Calculated properties

DFT-r2SCAN gives Hf2Rh2BiSb (space group Pm) a m*<sub>DOS</sub> (electrons) of 3.8 m0, a N<sub>C</sub> (300 K) of 1.9e+20 cm^-3, an energy offset of the second conduction band from the first of 0.00 eV, an effective mass (holes) of 0.48 m0, a hole DOS effective mass of 1.4 m0 and an effective DOS N<sub>v</sub> (T = 300 K) of 4e+19 cm^-3.